anhydrite (CaSO4), substitutional La on the Ca site (La_Ca); r²SCAN with HSE06 band edges; ε(-1/+1) − Ev 5.21 eV; Ec − ε(-1/+1) 2.88 eV; ε(-3/-1) − Ev 6.00 eV; Ec − ε(-3/-1) 2.09 eV
chalcopyrite AgGaS2 [I-42d], interstitial Ag (Ag_i); r²SCAN with HSE06 band edges; ε(0/+1) − Ev 2.22 eV; Ec − ε(0/+1) 0.03 eV